First-principles data

## PbRaF4 (P4/nmm, #129)
r2SCAN+rVV10 results
electron density of states mass: 1.7 m_e
effective density of conduction states at 300 K: 5.6e+19 per cm³
distance to the next conduction band: 0.00 eV
hole mass: 3.7 m_e
hole density of states mass: 9.4 m_e
effective density of valence states at 300 K: 7.3e+20 per cm³

## PuBrF2 (Cmcm, #63)
r2SCAN meta-GGA results
energy above hull: 17 meV/atom
cohesive energy: 5.02 eV/atom
density: 7.83 g/cm³
formation energy with spin-orbit coupling: -3.410 eV/atom

## Ga3Pt4TaCa2 (P-4m2, #115)
r2SCAN meta-GGA results
volume: 18.9 Å³ per atom

## GaLaRb2O4 (I-4, #82)
r2SCAN shifted to the HSE06 gap results
refractive index at long wavelengths: 1.74
electronic permittivity: 3.04
refractive index at 589 nm: 1.77
birefringence at long wavelengths: 0.028
birefringence at 589 nm: 0.028
Abbe number: 38

## C12H10CdN2O4 (I4122, #98)
r2SCAN+rVV10 results
density: 2.01 g/cm³

## FeCuLa2O6 (R-3, #148)
r2SCAN+U results
electron density of states mass: 3.0 m_e
effective density of conduction states at 300 K: 1.3e+20 per cm³
distance to the next conduction band of its spin: 1.12 eV
distance to the conduction bottom of the other spin: 1.67 eV
hole mass: 0.58 m_e
hole density of states mass: 1.5 m_e

## ZnZr2N (R-3m, #166)
r2SCAN meta-GGA results
mean interband ε2 from 800 to 2500 nm: 25

## HgPt4Yb (F-43m, #216)
r2SCAN meta-GGA results
electrons per atom (filled shells, Yb 5d): 2.3
band centre from the Fermi level (filled shells, Yb 5d): -3.53 eV
electrons per atom (filled shells, Yb 4f): 13.4
band centre from the Fermi level (filled shells, Yb 4f): -0.80 eV
electrons per atom (filled shells, Pt 5d): 9.0
band centre from the Fermi level (filled shells, Pt 5d): -3.14 eV

## Ru3Sr2O8 (C2/m, #12)
r2SCAN meta-GGA results
gap slope with pressure: -4.1 meV/GPa
calculated gap slope with log volume: 0.50 eV
calculated least direct gap slope with log volume: 0.32 eV
log moment slope with log volume: 0.41
hydrostatic bulk modulus: 124 GPa

## KCu2NbS4 (Ama2)
r2SCAN meta-GGA results
electron density of states mass: 4.9 m_e
effective density of conduction states at 300 K: 2.7e+20 per cm³
distance to the next conduction band: 0.00 eV
hole mass: 1.7 m_e
hole density of states mass: 2.6 m_e
effective density of valence states at 300 K: 1e+20 per cm³

## Hf2NiS4 (Cm, #8)
HSE06 hybrid DFT results
calculated least direct gap: 0.88 eV
calculated band gap with spin-orbit coupling: 0.87 eV
calculated least direct gap with spin-orbit coupling: 0.89 eV

## Ni3Ca2Si2 (Pmma, #51)
r2SCAN meta-GGA results
states at the Fermi level per eV per atom of its element (Ca 3d): 0.30
states at the Fermi level per eV per atom of its element (Ni 3d): 0.64
states at the Fermi level per eV per atom of its element (Si 3p): 0.50